Simulation summary

1. CrW3Sb8 (P422): PBEsol+SOC (remark: not the ground state) calculated bandgap energy 0.00 eV